Calculated properties

| formula | case | functional | remark | result |
|---|---|---|---|---|
| clean Si(001)-2×1 | reaction SiH2(g) → SiH2* (addition to dangling bonds; the Si atom bridges the two sites) at neighbouring atoms of two dimers in one row (bare Si and bare Si), 2.36 nm² cell | RPBE//r2SCAN+rVV10 | not checked against measurements; a structure isn't fully relaxed; one of the step's bonds has already formed | ΔE_ads before reaction (negative if bound) -2.97 eV |
| α-cristobalite SiO2(101) with 4.9 single silanols per nm² | etch step (*O)3Si(SH) + H2O(g) → (*O)3Si(OH) + H2S(g) (H2O replacing SH), 1.63 nm² cell | HSE06-D3(BJ)//r2SCAN+rVV10 with a ωB97M-V cluster correction | not checked against measurements | energy of adsorption before reaction (negative = favourable) -0.73 eV; ΣE(isolated products) − ΣE(isolated reactants) -0.47 eV; ΔE (separated reactants → adsorbed products) -0.83 eV; desorption energy E_des of the volatile product 0.35 eV |